Simulation summary

- Hg3Ce [#194]: DFT (r2SCAN) ρ 12.2 g/cm3
- PdLa2Sr [#63]: DFT (r2SCAN) ρ 5.58 g/cm3
- HgKI3 [#33]: r²SCAN+rVV10 ρ 5.08 g/cm3
- Ga2SrGeO6 [#15]: DFT (r2SCAN) ρ 4.64 g/cm3
- SeAt [#2]: r²SCAN+rVV10 ρ 5.81 g/cm3, energy of formation including the spin-orbit interaction 0.010 eV per atom
- Ca2Pt4GaGe3 [P-4m2]: DFT (r2SCAN) (remark: elastically unstable) ρ 10.2 g/cm3
- IrRh3Ba2Sb4 [#115]: DFT (r2SCAN) ρ 9.05 g/cm3
- Pt2DySi2 [#139]: DFT (r2SCAN) (remark: elastically unstable) ρ 11.9 g/cm3
- In2Rh3Zr [#123]: DFT (r2SCAN) (remark: elastically unstable) ρ 10.3 g/cm3
- CuAu6 [R-3m]: DFT (r2SCAN) (remark: elastically unstable) ρ 17.5 g/cm3
- tetragonal SnF2: DFT (r2SCAN) ρ 4.74 g/cm3; vs observed: SnF2 (monoclinic, C2/c): density = 4.85 g/cm³
- UCoAl4 [P-62m]: DFT (r2SCAN) ρ 6.81 g/cm3
- Ni2EuSb2 [#139]: DFT (r2SCAN) ρ 8.30 g/cm3
- Ir3ZrLa2Ge4 [#115]: DFT (r2SCAN) ρ 10.3 g/cm3
- ZrFeNi4 [F-43m]: DFT (r2SCAN) ρ 8.42 g/cm3
- V3NbC2 [#74]: DFT (r2SCAN) ρ 6.30 g/cm3
- CuCoAlO4 [P4122]: r²SCAN+U ρ 5.17 g/cm3
- Al2BiBO6 [#15]: DFT (r2SCAN) ρ 5.33 g/cm3
- Ru3CrP2 [#26]: DFT (r2SCAN) ρ 8.76 g/cm3
- Heusler AlZrPd2 [#225]: DFT (r2SCAN) ρ 8.30 g/cm3
- Sn4AuRh3Sr2 [#115]: DFT (r2SCAN) ρ 8.37 g/cm3
- RuZnSn [I4/mmm]: DFT (r2SCAN) (remark: elastically unstable) ρ 9.48 g/cm3
- SnBaSb [#129]: r²SCAN+rVV10 ρ 5.45 g/cm3
- Ga16Rh7Ti6 [#225]: DFT (r2SCAN) ρ 8.02 g/cm3